Relaxed structures from a DFT study of Cl on C's site at the C core of the basal 90° Shockley partial in SiC (P63mc)

They can include metastable forms and reference structures, such as a clean host or a free molecule. Learned potentials proposed many of the starting structures, and made any amorphous part.

The defect in the dipole's cell (C447ClSi448, charge +2, net moment 1 μB), relaxed in r2SCAN:
896
Lattice="19.5527 -20.1928 -1.5565 17.7566 20.1928 1.5522 0 0 12.3107" pbc="T T T"
C 8.883 -5.472 -0.051
Si 8.877 -2.788 -0.083
C 17.576 -17.964 -0.012
Si 19.364 -17.34 -0.007
C 19.454 -15.449 -0.008
Si 15.937 -14.793 -0.01
Si 21.239 -14.822 -0.009
C 15.97 -12.903 -0.01
C 21.283 -12.922 -0.011
Si 14.206 -12.274 -0.01
Si 19.51 -12.287 -0.011
Si 24.851 -12.308 -0.018
C 14.204 -10.398 -0.012
C 19.521 -10.395 -0.011
C 24.865 -10.4 -0.013
Si 12.43 -9.791 -0.012
Si 17.743 -9.765 -0.011
Si 23.083 -9.755 -0.011
Si 28.432 -9.759 -0.015
C 12.411 -7.911 -0.017
C 17.721 -7.872 -0.011
C 23.076 -7.846 -0.01
C 28.44 -7.832 -0.008
Si 8.881 -7.355 -0.03
Si 14.175 -7.284 -0.011
Si 19.492 -7.241 -0.01
Si 24.858 -7.198 -0.009
Si 30.232 -7.204 -0.016
C 14.131 -5.403 -0.009
C 19.438 -5.351 -0.01
C 24.829 -5.287 -0.004
C 30.258 -5.289 -0.02
Si 10.67 -4.897 -0.021
Si 5.393 -4.825 -0.012
Si 15.881 -4.748 -0.009
Si 21.205 -4.706 -0.011
Si 32.076 -4.689 -0.01
Si 26.618 -4.618 0.031
C 10.643 -3.019 -0.023
C 5.481 -2.926 -0.006
C 15.776 -2.854 -0.005
C 21.09 -2.811 -0.014
C 32.159 -2.784 -0.015
Si 13.997 -2.25 -0.006
Si 3.768 -2.245 0.019
Si 19.275 -2.198 -0.009
Si 24.645 -2.116 0.011
Si 30.371 -2.107 -0.028
C 13.802 -0.359 0.022
C 19.066 -0.312 -0.007
C 36.003 -0.304 -0.003
Si 12.011 0.264 0.04
C 26.564 -2.684 0.091
C 4.039 -0.352 0.077
Si 5.897 0.242 0.125
Si 27.172 0.538 0.369
Si 25.083 0.535 1.402
C 20.227 -17.981 1.535
Si 22.03 -17.36 1.54
C 22.118 -15.466 1.532
C 16.805 -15.431 1.528
Si 18.581 -14.806 1.529
Si 23.914 -14.847 1.526
C 13.326 -12.879 1.529
C 18.623 -12.911 1.528
C 23.953 -12.94 1.523
Si 16.856 -12.28 1.528
Si 22.176 -12.293 1.527
C 11.548 -10.406 1.528
C 16.86 -10.396 1.527
C 22.191 -10.395 1.528
C 27.539 -10.409 1.523
Si 9.772 -9.809 1.526
Si 15.085 -9.776 1.528
Si 20.408 -9.761 1.528
Si 25.759 -9.753 1.526
C 9.762 -7.936 1.515
C 15.063 -7.891 1.526
C 20.392 -7.862 1.529
C 25.761 -7.833 1.529
Si 11.531 -7.329 1.528
Si 16.827 -7.257 1.528
Si 22.168 -7.225 1.529
Si 27.547 -7.187 1.535
C 6.231 -5.478 1.528
C 11.507 -5.456 1.531
C 16.774 -5.369 1.529
C 22.12 -5.331 1.53
C 27.556 -5.269 1.547
Si 7.996 -4.947 1.515
Si 13.247 -4.784 1.528
Si 18.531 -4.726 1.529
Si 23.894 -4.676 1.532
Si 29.382 -4.655 1.533
C 8.019 -3.098 1.46
C 2.878 -2.875 1.549
C 13.154 -2.884 1.532
C 18.416 -2.832 1.529
C 23.778 -2.782 1.534
C 29.452 -2.759 1.534
Si 11.386 -2.304 1.538
Si 16.619 -2.216 1.535
Si 21.944 -2.175 1.53
Si 33.11 -2.173 1.529
C 21.7 -0.293 1.527
C 33.355 -0.28 1.502
Si 19.905 0.329 1.535
Si 35.152 0.337 1.526
Si 29.923 0.395 1.525
C 8.975 2.133 1.473
C 14.39 2.182 1.542
C 19.731 2.221 1.537
C 24.914 2.387 1.55
Si 10.786 2.8 1.519
Si 16.168 2.827 1.539
Si 21.476 2.865 1.537
Si 31.856 2.895 1.545
C 5.248 4.694 1.54
C 10.694 4.676 1.53
C 16.073 4.715 1.538
C 21.4 4.75 1.544
C 31.921 4.782 1.544
Si 7.052 5.313 1.516
Si 12.482 5.33 1.536
Si 17.846 5.357 1.54
Si 28.427 5.459 1.549
C 7.078 7.227 1.528
C 12.447 7.231 1.539
C 17.8 7.251 1.542
C 23.119 7.283 1.548
C 28.426 7.326 1.544
Si 10.657 7.859 1.537
Si 16.016 7.873 1.542
Si 21.342 7.884 1.544
Si 26.652 7.914 1.55
C 10.657 9.772 1.541
C 16.006 9.765 1.544
C 21.326 9.763 1.544
C 26.643 9.78 1.541
Si 14.228 10.404 1.544
Si 19.554 10.393 1.544
Si 24.867 10.379 1.543
C 14.248 12.309 1.547
C 19.566 12.285 1.546
C 24.864 12.255 1.54
Si 16.035 12.929 1.548
Si 21.338 12.891 1.546
C 21.38 14.777 1.549
Si 6.335 -2.371 1.557
Si 27.66 -2.092 1.607
C 11.143 -0.395 1.582
C 1.335 -0.319 1.554
C 16.404 -0.329 1.551
Si 3.134 0.302 1.575
Si 9.428 0.345 1.628
Si 14.595 0.292 1.573
C 3.35 2.191 1.555
C 30.083 2.29 1.559
Si 5.17 2.799 1.556
Si 26.665 2.992 1.602
C 26.667 4.849 1.574
Si 23.15 5.403 1.551
C 16.089 14.823 1.551
Si 17.881 15.447 1.553
C 17.996 17.344 1.56
Si 16.245 17.994 1.555
C 28.155 -0.239 1.738
C 6.737 -0.536 1.787
C 8.235 -0.568 2.579
C 8.878 -5.5 3.048
Si 8.798 -2.387 2.965
Si 24.686 -2.12 3.043
C 24.416 -0.237 2.999
C 30.816 -0.249 3.015
Si 22.563 0.36 3.045
Si 7.916 2.756 3.019
C 7.951 4.655 3.039
C 17.571 -17.964 3.067
Si 19.359 -17.339 3.071
C 19.451 -15.447 3.069
Si 15.948 -14.78 3.068
Si 21.236 -14.82 3.068
C 15.977 -12.895 3.068
C 21.281 -12.92 3.066
Si 14.209 -12.277 3.069
Si 19.509 -12.286 3.067
Si 24.851 -12.307 3.061
C 14.206 -10.401 3.067
C 19.52 -10.395 3.067
C 24.866 -10.399 3.065
Si 12.433 -9.796 3.066
Si 17.742 -9.766 3.067
Si 23.083 -9.755 3.066
Si 28.432 -9.757 3.065
C 12.417 -7.922 3.061
C 17.72 -7.873 3.067
C 23.076 -7.846 3.067
C 28.44 -7.831 3.074
Si 8.881 -7.362 3.061
Si 14.176 -7.284 3.063
Si 19.491 -7.242 3.067
Si 24.858 -7.199 3.068
Si 30.232 -7.204 3.076
C 14.132 -5.401 3.062
C 19.436 -5.352 3.068
C 24.832 -5.29 3.068
C 30.259 -5.289 3.085
Si 5.388 -4.832 3.081
Si 10.616 -4.843 3.058
Si 15.879 -4.746 3.067
Si 21.203 -4.708 3.068
Si 32.083 -4.697 3.075
Si 26.622 -4.621 3.075
C 5.474 -2.95 3.093
C 10.564 -2.939 3.06
C 15.771 -2.851 3.07
C 21.084 -2.816 3.067
C 32.178 -2.802 3.08
C 26.572 -2.689 3.078
Si 3.762 -2.252 3.092
Si 13.986 -2.248 3.079
Si 19.271 -2.199 3.069
Si 30.408 -2.111 3.071
C 3.96 -0.353 3.116
C 13.713 -0.363 3.127
C 19.056 -0.314 3.066
C 35.993 -0.302 3.077
Si 0.49 0.321 3.096
Si 17.264 0.314 3.077
Si 32.558 0.362 3.053
C 6.063 2.131 3.078
C 11.672 2.127 3.084
C 17.078 2.206 3.074
C 22.359 2.247 3.078
C 32.709 2.256 3.077
C 27.527 2.379 3.148
Si 13.474 2.795 3.084
Si 18.836 2.845 3.073
Si 24.075 2.93 3.1
Si 34.481 2.872 3.078
Si 29.277 3 3.094
C 13.382 4.686 3.076
C 18.746 4.731 3.078
C 24.033 4.802 3.1
C 29.301 4.853 3.084
Si 9.761 5.293 3.069
Si 15.167 5.341 3.079
Si 20.506 5.374 3.081
Si 25.785 5.445 3.107
Si 31.07 5.438 3.083
C 9.758 7.212 3.075
C 15.124 7.241 3.08
C 20.464 7.262 3.083
C 25.771 7.313 3.092
Si 7.977 7.869 3.071
Si 13.337 7.866 3.081
Si 18.685 7.878 3.081
Si 23.994 7.901 3.087
Si 29.311 7.919 3.084
C 13.331 9.769 3.083
C 18.67 9.765 3.083
C 23.982 9.771 3.082
Si 11.552 10.422 3.081
Si 16.897 10.399 3.083
Si 22.205 10.382 3.083
C 11.566 12.343 3.085
C 16.914 12.297 3.086
C 22.206 12.262 3.084
Si 23.975 12.846 3.082
Si 18.692 12.915 3.087
Si 13.363 12.952 3.085
C 18.745 14.805 3.09
C 13.407 14.851 3.086
Si 20.525 15.421 3.091
Si 15.214 15.467 3.089
C 15.321 17.365 3.091
Si 18.896 17.977 3.099
Si 5.743 0.241 3.165
Si 11.866 0.231 3.192
Si 27.875 0.565 3.442
Si 8.295 0.214 4.378
C 8.041 -3.017 4.532
Si 29.968 0.542 4.473
C 8.786 2.079 4.521
C 20.225 -17.979 4.609
Si 22.026 -17.355 4.613
C 22.116 -15.464 4.607
C 16.803 -15.433 4.608
Si 18.581 -14.808 4.609
Si 23.912 -14.845 4.601
C 13.323 -12.888 4.608
C 18.622 -12.912 4.607
C 23.952 -12.938 4.6
Si 16.856 -12.28 4.608
Si 22.175 -12.293 4.604
C 11.551 -10.409 4.605
C 16.86 -10.396 4.607
C 22.19 -10.395 4.605
C 27.538 -10.409 4.601
Si 9.775 -9.816 4.604
Si 15.085 -9.774 4.605
Si 20.408 -9.76 4.606
Si 25.759 -9.751 4.604
C 9.767 -7.95 4.594
C 15.062 -7.888 4.603
C 20.393 -7.86 4.606
C 25.76 -7.831 4.608
Si 11.53 -7.328 4.594
Si 16.827 -7.256 4.605
Si 22.171 -7.223 4.606
Si 27.542 -7.177 4.614
C 6.248 -5.47 4.607
C 11.506 -5.457 4.585
C 16.773 -5.37 4.605
C 22.127 -5.326 4.606
C 27.533 -5.245 4.626
Si 8.009 -4.884 4.579
Si 13.251 -4.799 4.603
Si 18.531 -4.727 4.606
Si 23.905 -4.669 4.605
Si 29.336 -4.604 4.61
C 2.875 -2.869 4.629
C 13.181 -2.914 4.606
C 18.415 -2.833 4.607
C 23.813 -2.767 4.597
C 29.335 -2.631 4.606
Si 11.418 -2.367 4.629
Si 6.354 -2.31 4.629
Si 16.621 -2.217 4.609
Si 21.957 -2.173 4.599
Si 33.12 -2.174 4.61
C 1.346 -0.319 4.643
C 16.419 -0.329 4.612
C 21.703 -0.293 4.574
C 33.354 -0.282 4.607
Si 14.619 0.292 4.627
Si 19.908 0.329 4.593
Si 35.148 0.338 4.618
Si 25.123 0.387 4.598
C 3.361 2.187 4.639
C 14.409 2.183 4.613
C 19.728 2.221 4.61
C 24.961 2.285 4.631
C 30.141 2.392 4.622
Si 10.692 2.696 4.602
Si 5.187 2.789 4.636
Si 16.177 2.83 4.613
Si 21.47 2.866 4.614
Si 31.89 2.938 4.619
C 10.656 4.622 4.609
C 5.253 4.689 4.621
C 16.078 4.717 4.615
C 21.397 4.752 4.619
C 26.664 4.835 4.649
C 31.941 4.811 4.62
Si 7.056 5.309 4.598
Si 12.46 5.304 4.614
Si 17.849 5.359 4.617
Si 23.144 5.416 4.627
Si 28.427 5.448 4.632
C 7.079 7.226 4.608
C 12.436 7.218 4.616
C 17.801 7.253 4.62
C 23.116 7.291 4.625
C 28.427 7.318 4.625
Si 10.655 7.862 4.614
Si 16.017 7.873 4.619
Si 21.34 7.887 4.623
Si 26.653 7.912 4.628
C 10.657 9.774 4.619
C 16.006 9.766 4.621
C 21.325 9.764 4.622
C 26.644 9.777 4.619
Si 14.229 10.407 4.621
Si 19.553 10.393 4.622
Si 24.866 10.376 4.622
C 24.863 12.249 4.618
C 14.247 12.312 4.624
C 19.564 12.284 4.625
Si 16.035 12.93 4.625
Si 21.336 12.889 4.625
C 16.088 14.824 4.627
C 21.375 14.773 4.629
Si 17.88 15.449 4.63
C 17.994 17.348 4.636
Si 16.242 17.994 4.632
Si 27.38 -2.064 4.673
C 6.558 -0.409 4.715
Si 3.157 0.298 4.67
Si 26.671 2.973 4.675
C 11.025 -0.534 4.821
C 26.896 -0.232 4.799
C 9.484 -0.555 5.533
Si 8.972 -2.392 5.991
C 17.576 -17.965 6.144
Si 19.363 -17.341 6.149
C 19.453 -15.449 6.148
Si 15.938 -14.794 6.146
Si 21.238 -14.822 6.147
C 15.97 -12.903 6.145
C 21.283 -12.921 6.145
Si 14.206 -12.275 6.145
Si 19.51 -12.287 6.145
Si 24.85 -12.306 6.139
C 14.205 -10.399 6.144
C 19.521 -10.395 6.144
C 24.865 -10.399 6.143
Si 12.431 -9.792 6.144
Si 17.743 -9.765 6.144
Si 23.082 -9.754 6.144
Si 28.432 -9.758 6.141
C 12.412 -7.914 6.139
C 17.721 -7.872 6.143
C 23.076 -7.846 6.146
C 28.44 -7.832 6.147
Si 8.881 -7.362 6.128
Si 14.174 -7.284 6.143
Si 19.492 -7.241 6.144
Si 24.857 -7.198 6.147
Si 30.232 -7.204 6.139
C 8.888 -5.507 6.105
C 14.131 -5.403 6.144
C 19.439 -5.351 6.144
C 30.258 -5.289 6.135
Si 10.644 -4.891 6.14
Si 5.391 -4.825 6.141
Si 15.88 -4.749 6.145
Si 21.206 -4.707 6.144
Si 32.076 -4.689 6.145
C 10.65 -3.056 6.147
C 5.47 -2.937 6.146
C 15.779 -2.856 6.148
C 21.092 -2.812 6.14
C 32.159 -2.783 6.14
Si 14.001 -2.253 6.15
Si 19.278 -2.198 6.142
Si 30.371 -2.107 6.127
C 19.075 -0.312 6.141
C 24.238 -0.262 6.102
C 35.999 -0.304 6.15
C 30.639 -0.215 6.08
Si 17.274 0.314 6.147
Si 22.497 0.35 6.126
Si 32.491 0.372 6.126
C 11.7 2.124 6.13
C 22.35 2.246 6.149
Si 7.946 2.735 6.103
Si 13.484 2.804 6.142
C 7.957 4.649 6.132
C 13.388 4.692 6.15
Si 9.761 5.294 6.144
Si 7.978 7.871 6.149
C 24.829 -5.287 6.151
Si 26.618 -4.618 6.186
C 26.564 -2.684 6.246
Si 3.766 -2.245 6.172
Si 24.645 -2.116 6.166
C 13.803 -0.362 6.163
C 4.027 -0.349 6.232
Si 12.012 0.234 6.199
Si 0.478 0.323 6.166
C 6.092 2.139 6.19
C 17.081 2.206 6.152
C 32.697 2.258 6.156
C 27.516 2.355 6.227
Si 18.839 2.844 6.152
Si 24.07 2.934 6.153
Si 29.269 2.948 6.176
Si 34.477 2.869 6.16
C 18.747 4.731 6.156
C 24.03 4.804 6.159
C 29.294 4.822 6.17
Si 15.17 5.344 6.152
Si 20.507 5.373 6.159
Si 25.785 5.442 6.181
Si 31.064 5.426 6.161
C 9.759 7.214 6.151
C 15.126 7.243 6.156
C 20.465 7.262 6.161
C 25.77 7.311 6.169
Si 13.338 7.865 6.154
Si 18.686 7.878 6.16
Si 23.994 7.899 6.165
Si 29.312 7.918 6.161
C 13.333 9.767 6.157
C 18.67 9.765 6.161
C 23.982 9.768 6.161
Si 11.555 10.418 6.159
Si 16.896 10.399 6.161
Si 22.208 10.384 6.161
C 11.572 12.332 6.163
C 16.913 12.297 6.163
C 22.211 12.266 6.162
Si 13.365 12.949 6.165
Si 18.691 12.915 6.164
Si 23.984 12.854 6.159
C 13.412 14.848 6.168
C 18.743 14.806 6.168
Si 20.523 15.424 6.169
Si 15.216 15.466 6.168
C 15.327 17.363 6.171
Si 18.895 17.978 6.179
Si 5.886 0.246 6.284
Si 27.172 0.538 6.525
Si 9.434 0.222 7.348
C 8.059 -3.027 7.536
Si 8.02 -4.885 7.618
Si 25.082 0.535 7.558
C 8.983 2.108 7.573
C 20.228 -17.981 7.692
Si 22.03 -17.36 7.695
C 22.118 -15.467 7.688
C 16.805 -15.431 7.684
Si 18.581 -14.807 7.685
Si 23.914 -14.849 7.681
C 13.326 -12.88 7.684
C 18.623 -12.912 7.684
C 23.953 -12.941 7.68
Si 16.856 -12.281 7.683
Si 22.176 -12.294 7.683
C 11.55 -10.408 7.684
C 16.86 -10.397 7.682
C 22.191 -10.395 7.683
C 27.539 -10.41 7.68
Si 9.774 -9.812 7.682
Si 15.086 -9.777 7.682
Si 20.408 -9.761 7.684
Si 25.759 -9.753 7.681
C 9.765 -7.943 7.672
C 15.065 -7.892 7.68
C 20.392 -7.862 7.684
C 25.761 -7.833 7.685
Si 11.531 -7.328 7.684
Si 16.828 -7.258 7.682
Si 22.168 -7.226 7.684
Si 27.547 -7.187 7.69
C 6.249 -5.459 7.677
C 11.509 -5.461 7.687
C 16.777 -5.371 7.682
C 22.12 -5.331 7.685
C 27.555 -5.269 7.702
Si 13.248 -4.788 7.682
Si 18.534 -4.727 7.683
Si 23.894 -4.676 7.688
Si 29.382 -4.655 7.689
C 2.87 -2.878 7.699
C 13.173 -2.894 7.69
C 18.423 -2.834 7.682
C 23.778 -2.782 7.689
C 29.452 -2.759 7.689
Si 6.348 -2.374 7.682
Si 11.409 -2.308 7.672
Si 16.63 -2.217 7.685
Si 21.945 -2.175 7.685
Si 33.109 -2.173 7.684
C 11.181 -0.416 7.721
C 1.318 -0.319 7.705
C 16.435 -0.33 7.688
C 21.7 -0.293 7.682
C 33.355 -0.28 7.657
Si 3.106 0.303 7.714
Si 14.641 0.294 7.693
Si 19.906 0.328 7.689
Si 35.151 0.337 7.681
Si 29.924 0.395 7.68
C 3.347 2.192 7.71
C 14.404 2.184 7.687
C 19.731 2.221 7.692
C 30.083 2.289 7.714
C 24.913 2.387 7.706
Si 5.17 2.802 7.696
Si 10.776 2.777 7.658
Si 16.175 2.83 7.69
Si 21.476 2.865 7.692
Si 31.856 2.895 7.7
C 5.247 4.696 7.696
C 10.695 4.669 7.68
C 16.077 4.718 7.692
C 21.4 4.75 7.699
C 26.666 4.848 7.729
C 31.921 4.781 7.7
Si 7.05 5.319 7.664
Si 12.481 5.327 7.689
Si 17.848 5.359 7.695
Si 23.151 5.403 7.706
Si 28.427 5.458 7.704
C 7.077 7.231 7.685
C 12.446 7.231 7.693
C 17.801 7.253 7.697
C 23.119 7.282 7.704
C 28.427 7.324 7.699
Si 10.658 7.86 7.691
Si 16.017 7.874 7.696
Si 21.343 7.885 7.7
Si 26.652 7.912 7.706
C 10.657 9.773 7.697
C 16.006 9.766 7.699
C 21.327 9.764 7.7
C 26.643 9.776 7.698
Si 14.228 10.404 7.699
Si 19.555 10.393 7.7
Si 24.866 10.377 7.699
C 24.864 12.248 7.696
C 14.247 12.309 7.703
C 19.566 12.284 7.702
Si 16.034 12.929 7.703
Si 21.338 12.891 7.701
C 16.088 14.823 7.706
C 21.378 14.775 7.703
Si 17.879 15.447 7.707
C 17.992 17.344 7.713
Si 16.243 17.994 7.709
Si 27.66 -2.092 7.763
Si 26.664 2.992 7.757
C 6.701 -0.535 7.899
C 28.155 -0.239 7.893
C 8.236 -0.516 8.572
Si 8.805 -2.36 9.066
Si 7.947 2.763 9.105
C 17.572 -17.964 9.223
Si 19.36 -17.34 9.228
C 19.451 -15.448 9.225
Si 15.948 -14.78 9.224
Si 21.236 -14.821 9.224
C 15.977 -12.895 9.223
C 21.281 -12.921 9.222
Si 14.209 -12.276 9.224
Si 19.509 -12.287 9.223
Si 24.853 -12.31 9.216
C 14.207 -10.401 9.223
C 19.52 -10.396 9.223
C 24.867 -10.402 9.22
Si 12.433 -9.796 9.221
Si 17.742 -9.767 9.222
Si 23.084 -9.756 9.222
Si 28.432 -9.758 9.221
C 12.419 -7.923 9.217
C 17.72 -7.873 9.222
C 23.076 -7.847 9.223
C 28.44 -7.832 9.23
Si 8.88 -7.352 9.202
Si 14.178 -7.287 9.217
Si 19.491 -7.242 9.223
Si 24.858 -7.199 9.224
Si 30.232 -7.205 9.231
C 8.876 -5.482 9.177
C 14.139 -5.407 9.214
C 19.437 -5.352 9.223
C 24.832 -5.291 9.224
C 30.259 -5.289 9.24
Si 5.388 -4.83 9.22
Si 10.617 -4.834 9.202
Si 15.885 -4.749 9.22
Si 21.203 -4.709 9.223
Si 32.083 -4.697 9.231
Si 26.621 -4.621 9.231
C 5.474 -2.948 9.231
C 10.565 -2.927 9.203
C 15.787 -2.855 9.223
C 21.085 -2.816 9.223
C 32.178 -2.802 9.236
C 26.572 -2.689 9.234
Si 3.752 -2.262 9.235
Si 14.011 -2.247 9.222
Si 19.273 -2.2 9.225
Si 24.685 -2.12 9.198
Si 30.408 -2.111 9.226
C 13.81 -0.357 9.231
C 19.058 -0.315 9.222
C 35.991 -0.303 9.233
C 24.414 -0.237 9.155
C 30.817 -0.249 9.171
Si 11.99 0.255 9.225
Si 17.268 0.313 9.23
Si 22.561 0.36 9.201
Si 32.558 0.362 9.209
C 6.072 2.115 9.224
C 11.698 2.135 9.211
C 17.079 2.206 9.229
C 22.358 2.246 9.234
C 32.709 2.256 9.233
Si 13.487 2.804 9.228
Si 18.836 2.845 9.229
Si 34.481 2.872 9.234
Si 29.277 3 9.249
C 7.957 4.652 9.187
C 13.39 4.692 9.228
C 18.746 4.731 9.233
C 29.301 4.853 9.239
Si 9.77 5.29 9.215
Si 15.171 5.345 9.233
Si 20.506 5.374 9.236
Si 31.07 5.437 9.238
C 9.76 7.209 9.229
C 15.126 7.243 9.235
C 20.464 7.262 9.238
C 25.77 7.312 9.249
Si 7.978 7.867 9.227
Si 13.337 7.865 9.235
Si 18.685 7.878 9.237
Si 23.994 7.901 9.243
Si 29.311 7.918 9.239
C 13.331 9.768 9.238
C 18.67 9.765 9.238
C 23.982 9.77 9.238
Si 11.553 10.422 9.237
Si 16.897 10.399 9.238
Si 22.208 10.386 9.238
C 11.566 12.343 9.241
C 16.913 12.297 9.241
C 22.212 12.268 9.239
Si 18.691 12.914 9.241
Si 23.984 12.86 9.233
Si 13.362 12.952 9.24
C 18.742 14.805 9.245
C 13.407 14.851 9.242
Si 20.521 15.419 9.242
Si 15.214 15.467 9.245
C 15.321 17.365 9.246
C 3.911 -0.361 9.255
Si 5.662 0.228 9.259
Si 0.486 0.321 9.252
C 27.527 2.379 9.303
Si 24.075 2.929 9.256
C 24.033 4.802 9.256
Si 25.785 5.444 9.263
Si 18.89 17.976 9.252
Si 27.875 0.565 9.598
Si 8.078 0.377 10.218
Si 29.968 0.542 10.629
C 9.764 -7.936 10.746
Si 11.532 -7.326 10.746
C 11.511 -5.45 10.735
Si 7.992 -4.905 10.692
C 8.027 -3.01 10.656
Si 11.442 -2.352 10.738
C 21.7 -0.293 10.732
C 8.794 2.063 10.662
Si 10.723 2.684 10.732
C 20.228 -17.979 10.765
Si 22.029 -17.358 10.77
C 22.118 -15.466 10.761
C 16.803 -15.433 10.763
Si 18.58 -14.808 10.764
Si 23.914 -14.848 10.756
C 13.322 -12.886 10.763
C 18.622 -12.912 10.763
C 23.953 -12.941 10.754
Si 16.856 -12.28 10.763
Si 22.176 -12.294 10.759
C 11.549 -10.405 10.76
C 16.86 -10.396 10.762
C 22.191 -10.396 10.761
C 27.539 -10.412 10.756
Si 9.773 -9.809 10.758
Si 15.086 -9.774 10.761
Si 20.409 -9.761 10.761
Si 25.759 -9.753 10.759
C 15.063 -7.888 10.76
C 20.393 -7.86 10.761
C 25.76 -7.832 10.763
Si 16.827 -7.257 10.761
Si 22.171 -7.223 10.762
Si 27.543 -7.178 10.769
C 6.239 -5.469 10.757
C 16.774 -5.37 10.762
C 22.127 -5.326 10.762
C 27.533 -5.245 10.781
Si 13.265 -4.802 10.752
Si 18.532 -4.727 10.763
Si 23.905 -4.669 10.761
Si 29.336 -4.604 10.765
C 2.879 -2.87 10.784
C 13.197 -2.925 10.756
C 18.417 -2.834 10.764
C 23.812 -2.767 10.753
C 29.335 -2.631 10.761
Si 6.331 -2.306 10.76
Si 16.624 -2.217 10.766
Si 21.956 -2.173 10.755
Si 33.12 -2.174 10.766
Si 27.38 -2.064 10.829
C 11.447 -0.514 10.79
C 6.499 -0.396 10.799
C 1.344 -0.32 10.801
C 16.425 -0.33 10.773
C 33.355 -0.282 10.764
Si 3.15 0.295 10.828
Si 14.628 0.293 10.777
Si 19.903 0.328 10.752
Si 35.15 0.338 10.776
Si 25.122 0.387 10.754
C 3.366 2.183 10.793
C 14.407 2.184 10.768
C 19.726 2.22 10.767
C 24.96 2.285 10.787
C 30.141 2.392 10.778
Si 5.194 2.781 10.79
Si 16.177 2.829 10.769
Si 21.469 2.865 10.77
Si 31.89 2.938 10.774
Si 26.671 2.973 10.831
C 10.659 4.611 10.757
C 5.257 4.68 10.775
C 16.079 4.716 10.771
C 21.397 4.751 10.775
C 26.664 4.835 10.805
C 31.94 4.811 10.776
Si 7.06 5.297 10.752
Si 12.464 5.302 10.765
Si 17.849 5.359 10.773
Si 23.144 5.416 10.783
Si 28.427 5.448 10.788
C 7.081 7.217 10.764
C 12.437 7.216 10.771
C 17.802 7.252 10.775
C 23.115 7.291 10.781
C 28.426 7.319 10.78
Si 10.655 7.859 10.769
Si 16.018 7.874 10.774
Si 21.34 7.888 10.778
Si 26.652 7.913 10.784
C 10.657 9.772 10.774
C 16.006 9.767 10.776
C 21.325 9.766 10.777
C 26.643 9.778 10.775
Si 14.229 10.407 10.776
Si 19.554 10.394 10.778
Si 24.867 10.379 10.775
C 14.247 12.312 10.779
C 19.565 12.284 10.78
C 24.864 12.254 10.772
Si 16.035 12.93 10.78
Si 21.337 12.89 10.778
C 16.088 14.824 10.783
C 21.375 14.774 10.781
Si 17.88 15.448 10.785
C 17.994 17.347 10.792
Si 16.241 17.994 10.788
C 26.896 -0.232 10.954
Cl 9.051 -0.566 11.966
C 30.639 -0.215 12.235
C 24.238 -0.262 12.257
Si 0.484 0.323 12.328
Si 17.26 0.313 12.314
Si 22.496 0.351 12.282
Si 32.491 0.372 12.281
C 11.69 2.137 12.292
C 17.076 2.205 12.311
C 22.35 2.246 12.304
C 32.697 2.258 12.312
Si 7.939 2.721 12.27
Si 13.486 2.806 12.299
Si 18.835 2.842 12.31
Si 24.069 2.934 12.309
Si 29.269 2.948 12.332
Si 34.477 2.869 12.315
C 7.964 4.631 12.289
C 13.388 4.692 12.307
C 18.745 4.729 12.312
C 24.03 4.804 12.314
C 29.294 4.822 12.325
Si 9.766 5.287 12.295
Si 15.171 5.344 12.308
Si 20.506 5.372 12.315
Si 25.785 5.442 12.337
Si 31.063 5.427 12.316
C 9.76 7.207 12.305
C 15.126 7.242 12.311
C 20.464 7.261 12.316
C 25.77 7.312 12.324
Si 7.979 7.866 12.304
Si 13.338 7.865 12.309
Si 18.685 7.878 12.315
Si 23.994 7.901 12.32
Si 29.311 7.92 12.316
C 13.333 9.766 12.313
C 18.67 9.765 12.316
C 23.982 9.771 12.316
Si 11.555 10.417 12.314
Si 16.896 10.399 12.316
Si 22.207 10.384 12.316
C 11.572 12.331 12.319
C 16.913 12.297 12.319
C 22.21 12.266 12.317
Si 13.365 12.949 12.32
Si 18.692 12.915 12.319
Si 23.98 12.852 12.311
C 13.413 14.847 12.324
C 18.744 14.807 12.323
Si 20.524 15.423 12.324
Si 15.217 15.465 12.324
C 15.328 17.363 12.327
Si 18.896 17.976 12.335
C 6.099 2.13 12.35
C 27.516 2.355 12.382
